Calculated properties

| crystal | space group | case | experimental value | functional | remark | result |
|---|---|---|---|---|---|---|
| MgTiWO$_{6}$ | P3 | - | - | r2SCAN | - | shear elastic modulus 109 GPa; Young's modulus E 266 GPa |
| HgB3H2 | Fmmm | - | - | r2SCAN+rVV10 | - | theoretical density 4.98 g cm⁻³; E$_{hull}$ (compound itself excluded from the hull) 114 meV/atom; cohesive energy 4.01 eV atom⁻¹; total DOS at the Fermi energy 0.14 per eV per atom |
| AuMoN | P4mm | - | - | r2SCAN | - | theoretical density 12.21 g cm⁻³; E$_{hull}$ (compound itself excluded from the hull) 300 meV/atom; cohesive energy 4.68 eV atom⁻¹; total DOS at the Fermi energy 0.46 per eV per atom |
| Ti$_{3}$VFe$_{4}$Sb$_{4}$ | P$\bar{4}$3m | - | - | r2SCAN | - | shear elastic modulus 63 GPa; Young's modulus E 155 GPa |
| AgI | F$\bar{4}$3m | - | bulk modulus = 24.3 GPa (zincblende) | r2SCAN | - | bulk modulus B 29 GPa |
| ZrNb$_{2}$O$_{7}$ | P2$_{1}$/c | - | - | r2SCAN+rVV10 | - | E$_{f}$ -3.17 eV atom⁻¹ |
| NiCo$_{2}$SnO$_{6}$ | R3 | - | - | r2SCAN+U+rVV10 | - | E$_{f}$ -1.38 eV atom⁻¹ |
| NiAu$_{3}$ | P4/nmm | - | - | r2SCAN | the magnetic order is undecided | largest atom-resolved magnetic moment 0.70 μ_B; magnetic polarization J 0.12 T; absolute DOS spin polarization at E$_{F}$ 47 %; energy change from FM to the most stable non-FM ordering 1 meV per magnetic atom |
| CaAlIO$_{6}$ | P312 | - | - | diffusion Monte Carlo on cohesion (with LDA's fixed nodes, against r2SCAN) | - | diffusion Monte Carlo correction to the cohesive energy -0.09 eV atom⁻¹ |
| Sm2O3 | C2/m | - | Sm2O3 (B-form, C2/m): optical gap = 5.04 eV (film, 298 K, UV absorption edge) | r2SCANh | 4f levels left out | calculated VBM–CBM gap 5.10 eV |
| La$_{2}$W$_{2}$O$_{7}$ | I4$_{1}$/a | - | - | r2SCAN+U | - | theoretical density 8.34 g cm⁻³; E$_{hull}$ (compound itself excluded from the hull) 69 meV/atom |
| Mg$_{3}$Ta$_{2}$N$_{4}$ | Cm | - | - | r2SCAN | - | average volume per atom 11.5 Å³/atom |
| Ti2In4Sn | P4/mbm | - | - | r2SCAN | - | largest atom-resolved magnetic moment 0.78 μ_B; magnetic polarization J 0.00 T; absolute DOS spin polarization at E$_{F}$ 0.00 %; energy change from FM to the most stable non-FM ordering -24 meV per magnetic atom |
| Zr$_{2}$VAl$_{3}$ | P6$_{3}$/mmc | - | - | r2SCAN | metallic, and in good metals electrons carry most of the heat | Debye sound velocity 4.78 km s⁻¹; max. P-wave velocity V$_{P}$ over all directions 7.15 km s⁻¹; lowest elastic wave velocity along any direction 4.20 km s⁻¹; acoustic impedance Z (polycrystal) 34.2 MRayl; minimum lattice thermal conductivity at 300 K (Cahill model) 1.07 W/(m·K) |
| MgInSiN$_{3}$ | Cc | - | - | r2SCAN | - | theoretical density 4.80 g cm⁻³; E$_{hull}$ (compound itself excluded from the hull) 26 meV/atom; cohesive energy 4.78 eV atom⁻¹ |
| Mn2GeTaSe6 | Pnma | - | - | r2SCAN+rVV10 | - | total magnetic moment per atom 0.00 Bohr magnetons per atom |
| CoNi2Cu2 | R-3m | double counting: fixed, bands: pbesol, kelvin: 600 | - | PBEsol+DMFT at 600 K with a fixed double counting, paramagnetic | - | DMFT gap in the paramagnetic phase 0.0 eV; correlation-induced mass enhancement calculated with DMFT 2.09; DMFT electronic specific heat coefficient per formula unit 42.9 mJ/(mol K²); largest long-lived local moment of the paramagnet along a single axis from dynamical mean-field theory 0.91 μ_B; largest instantaneous local magnetic moment along one axis from DMFT 1.64 μ_B |
| NiIn$_{2}$Te$_{4}$ | P$\bar{3}$m1 | - | - | r2SCAN+rVV10 | - | average volume per atom 31.4 Å³/atom |
| Hf$_{5}$C$_{2}$ | P6$_{3}$/mmc | - | - | r2SCAN | - | average volume per atom 17.2 Å³/atom |
| Al$_{2}$WO$_{5}$ | P2$_{1}$/c | - | - | r2SCAN | - | average volume per atom 9.5 Å³/atom |
| Li$_{8}$LuScTi$_{4}$Te$_{13}$ | P3m1 | - | - | r2SCAN | - | E$_{f}$ -1.10 eV atom⁻¹ |
| Mg2Si2AsP3 | C2 | (101) surface | - | r2SCAN | - | surface energy per unit area 0.87 J/m^2 |
| LaGeO₂(PO₄) | P-1 | non-spin-polarized | - | r2SCAN+rVV10 | - | theoretical density 5.56 g cm⁻³; cohesive energy 5.98 eV atom⁻¹ |
| Mn$_{3}$IrCu$_{3}$Te | C2/m | - | - | r2SCAN | - | largest atom-resolved magnetic moment 3.79 μ_B; magnetic polarization J 0.00 T; absolute DOS spin polarization at E$_{F}$ 0.00 %; energy change from FM to the most stable non-FM ordering -88 meV per magnetic atom |